Simulation summary

Within r2SCAN, cubic Ti₃Ga₂O in P4₁32 is found to have a formation enthalpy of -1.33 eV per atom.

Within PBEsol+DMFT at 600 K with a fixed double counting, Ru2TiGe in Fm-3m (double counting: fixed, bands: pbesol, kelvin: 600) is found to have a percentage of magnetic-ion-derived states at the poorer edge of the DMFT gap E_g, reported as 0 if E_g is zero or set by a wide band of 0.00 %.

BaHo2Te4 in Pnma was studied in HSE06 (remark: 4f levels left out), where its theoretical E_gap equals 1.34 eV.

Measurements on MgB3O3(OH)5·5H2O (P-1) find a density of 1.847 g/cm³ (kurnakovite, measured specific gravity). Within r²SCAN+rVV10, kurnakovite (MgB₃O₃(OH)₅·5H₂O) is found to have a mass per unit volume of 1.94 g cm⁻³, an energy relative to competing phases of -3 meV/atom and a crystal binding energy relative to isolated atoms of 4.49 eV per atom.

The (010) surface of orthorhombic Na₂PdSe₂ in Cmc2₁ was studied in r²SCAN+rVV10, where its surface energy equals 0.62 J/m^2.

Within r²SCAN+U, kosmochlor (NaCrSi₂O₆) is found to have a modulus of rigidity (G) of 80 GPa and an elastic modulus of 200 GPa.

tetragonal AgMg₂InTe₄ in I4̄2m was studied in AFQMC on cohesion (with the RPA's size correction), where its AFQMC atomization energy per atom equals 2.967 eV per atom and its correlation share of E_coh equals 40 %.

tetragonal LiMgSbO₄ in P4₁22 (treated as non-magnetic) was studied in r²SCAN+rVV10, where its volume per atom equals 11.2 A^3/atom.

Heusler Ni₂VGa was studied in r2SCAN, where its magnetic moment equals 0.00 Bohr magnetons per atom.

D019 Mn₃Ga was studied in r²SCAN, by a search for non-collinear orders, where its net moment μ_net with unconstrained spin directions equals 0.00 μB per formula unit.

monoclinic Hf₃C₂O in C2/m was studied in the RPA on formation and cohesion (on r²SCAN's orbitals), where its E_coh (RPA) equals 7.59 eV per atom and its energy of formation from the elements within the RPA equals -1.64 eV per atom.

Measurements on RbF (Fm-3m) find a density of 3.843 g/cm³ (rock salt, polycrystal) and a cohesive energy of 171 kcal/mol. Within r2SCAN, rock-salt RbF in Fm-3m is found to have a mass per unit volume of 3.88 g cm⁻³ and a crystal binding energy relative to isolated atoms of 3.68 eV per atom.

Mg2Cr3TiS8 in R-3m was studied in HSE06, where its theoretical min. direct gap equals 1.61 eV.

Within r2SCAN, ZrCoGa in P-62m (remark: the magnetic order is undecided) is found to have a maximum atomic magnetic moment μ_max of 1.00 μ_B, a μ_0M of 0.07 T, an absolute DOS spin polarization at E_F of 6 % and an energetic preference for ferromagnetism over the lowest-lying alternative ordering of -28 meV per magnetic atom.

Within r²SCAN+U, triclinic NiVO₃ in P1̄ is found to have a mass per unit volume of 5.33 g cm⁻³ and an energy relative to competing phases of 12 meV/atom.

rhombohedral Rb₃(CO₃)F in R3̄c was studied in evGW0, where its theoretical E_gap equals 7.56 eV.